r2SCAN+rVV10 gives a neutral silver-site vacancy (VAg) in AgBi6S9 in C2/m (in the silver-rich limit) (remark: ends as Bi on Ag's site, 4.6 Å from a vacancy of Bi) an energy of formation of -0.15 eV.
r2SCAN gives MgNi3B in Pm-3m a B/G ratio of 2.27 and a shear-wave speed cs of 3.39 km/s.